{"compound": "TiC", "space_group": "Fm-3m, cubic", "system": "Fe(C)", "method": "RPBE on r²SCAN geometries", "local magnetic moment on Fe [μB]": 0.81}
{"compound": "Os", "space_group": "P63/mmc", "system": "Fe migration by the vacancy mechanism, on Os's site, paired with a vacancy of Os", "method": "PBEsol on r²SCAN geometries", "μ(Fe) at the transition state [μB]": 0.92}
{"compound": "NbB₂", "space_group": "P6/mmm, hexagonal", "system": "vacancy-mediated Fe diffusion, replacing niobium, with a niobium-site vacancy as its partner", "method": "optB86b-vdW on r²SCAN geometries", "μ(Fe) at the transition state [μB]": 0.4}
{"compound": "V₂N", "space_group": "P-31m, trigonal", "system": "Feᵢ diffusion", "method": "PBEsol on r²SCAN geometries", "μ(Fe) at the transition state [μB]": 0}
{"compound": "Ti₂N", "space_group": "P4₂/mnm, tetragonal", "system": "vacancy-mediated Fe diffusion, replacing titanium, with a titanium-site vacancy as its partner", "method": "optB86b-vdW on r²SCAN geometries", "μ(Fe) at the transition state [μB]": 1.22}
{"compound": "Ti₅Si₃", "space_group": "P6₃/mcm, hexagonal", "system": "vacancy-mediated Fe diffusion, replacing titanium, with a titanium-site vacancy as its partner", "method": "DFT-r2SCAN", "μ(Fe) at the transition state [μB]": 2.24, "saddle-point relaxation volume [Å³]": -4.6, "shortest Fe–Ti separation in the transition-state geometry [Å]": 2.52, "shortest Fe–Si separation in the transition-state geometry [Å]": 2.54}
{"compound": "MoP", "space_group": "P-6m2, hexagonal", "system": "Feᵢ diffusion", "method": "PBEsol on r²SCAN geometries", "μ(Fe) at the transition state [μB]": 0.34}